DFT results

Q: What does GGA-PBEsol give for Y2SnTe4 (Cm) (at 2 GPa) (remark: doubtful: the gap is so narrow that the bands may be inverted)?
A: The hole mass (harmonic mean over directions) is 0.481 m_e.

Task: estimate the GGA-PBEsol result for Sr2AlNbO6 (C2/m) (on the lattice of Sr2TiNbO6).
Answer: mean distance to the nearest neighbour 2.113 Å and mean distance from the Al site to its 6 nearest neighbours 1.951 Å

Task: estimate the AM05 result for IrRhZnAl (P42/mmc) (remark: doubtful).
Answer: density of states within about 0.4 eV of the Fermi level 0.351 states/eV per atom

Task: estimate the GGA-PBEsol result for tetragonal Fe₇Pd (#139).
Answer: shear modulus (Hill average) 80.64 GPa, Young's modulus (Hill average) 210.0 GPa, elastic constant C11 291.9 GPa, elastic constant C12 84.41 GPa, elastic constant C13 146.5 GPa and elastic constant C33 253.4 GPa

Q: What does HISS give for SrAg2Te2 (C2/c)?
A: The longitudinal speed of sound in a polycrystal is 2.889 km/s, the transverse speed of sound in a polycrystal is 1.431 km/s and the elastic Debye temperature is 151.1 K.

Q: What does GGA-PBEsol give for MgY2Ni4Si3 (P-4m2) (+0.5% biaxial strain in the (110) plane)?
A: The volume is 15.2 Å³ per atom.

Task: estimate the PET-MAD-S 1.6 (machine-learned potential) result for MnP-type palladium monosilicide (at p = 3 GPa).
Answer: bulk modulus 161 GPa

Task: estimate the GGA-PBEsol result for CmSe2 (Fm-3m).
Answer: bulk modulus 64 GPa

Q: What does HSE12s give for monoclinic Al₄CoNb₂ (#8)?
A: The net moment is 0.27 μB per atom.

Task: estimate the MACE-MPA-0 (machine-learned potential) result for orthorhombic NiO₆PbPt₂ (#65).
Answer: lowest optical phonon at the zone centre (negative if imaginary) 79.49 cm⁻¹

Q: What does TM give for hexagonal CGaHfNb (#187)?
A: The density of states within about 0.2 eV of the Fermi level is 0.290 states/eV per atom.

Q: What does r²SCAN give for tetragonal Ag₂CuGa₂ (#107)?
A: The volume is 15.8 Å³ per atom.

Task: estimate the MACE-MPA-0 (machine-learned potential) result for monoclinic CoPtSi₄Ti₂ (#6) (remark: doubtful: it relaxed to a cell whose proportions differ from the given one's by over 8%).
Answer: volume 14.4 Å³ per atom

Task: estimate the HSE result for orthorhombic Au₂BiIn (#47) (remark: without LO-TO splitting).
Answer: top optical phonon 109 cm⁻¹

Q: What does GGA-PBEsol give for Sc5SiTe4 (I4/m)?
A: The density of states within about 0.2 eV of the Fermi level is 0.594 states/eV per atom.

Q: What does GLLB-SC give for monoclinic AsGa₃In₂P₄ (#8) (at p = 4 GPa)?
A: The computed smallest direct gap is 1.952 eV.